DFT results

Sr2Rh4InGe3 [P-4m2, #115] was studied in r2SCAN meta-GGA, where its unscreened plasma energy of free electrons equals 3.78 eV, its least unscreened plasma energy over polarisations equals 3.08 eV, its lowest plasmon equals 13.41 eV, its plasmonic quality −ε1/ε2 at 633 nm equals 0.37, its sunlight absorbed by an opaque piece equals 39 % and its daylight through a 10 nm film equals 31 %. Cs2TlInCl4 [P2/m] was studied in r²SCAN+rVV10, where its mean electron mass equals 0.53 m_e. Ti6Bi2N [P-3m1, #164] was studied in r2SCAN meta-GGA, where its electrons per atom (filled shells, N 2p) equals 4.1 and its band centre from the Fermi level (filled shells, N 2p) equals -5.44 eV. K2U3O8(IO3)4 [P-1, #2] was studied in r2SCAN meta-GGA, where its calculated band gap equals 2.36 eV. Sr2P3 [P21/c, #14] was studied in HSE06 hybrid DFT, where its calculated band gap equals 1.70 eV. La3Pd2Au4 [C2/m, #12] was studied in r2SCAN meta-GGA, where its shear modulus equals 13.3 GPa, its Young's modulus equals 37.7 GPa, its Poisson ratio equals 0.42, its density equals 11 g/cm³, its hydrostatic bulk modulus equals 68.8 GPa and its universal anisotropy index equals 3.8. TlRhO2 [P21/m, #11] was studied in r²SCAN+rVV10, where its nearest neighbours (Rh–O) equals 2.04 Å and its nearest neighbours (Tl–O) equals 2.48 Å. Y8AgGe3Te4 [R-3m, #166] was studied in r²SCAN+rVV10, where its field gradient Vzz (Ag) equals -2.31 ×10²¹ V/m², its field gradient's asymmetry (Ag) equals 0.00, its field gradient Vzz (Ge) equals 2.62 ×10²¹ V/m², its field gradient's asymmetry (Ge) equals 0.86, its quadrupole coupling size (Ge) equals 12.4 MHz and its highest NQR line (Ge) equals 1.94 MHz.